First-principles data

crystal	space group	method	remark	InSb–InN mixing energy (F-43m endmembers as reference) [meV per atom]
tetragonal In2SbN	#115	HISS	doubtful: it includes the strain energy of another functional's geometry	471.4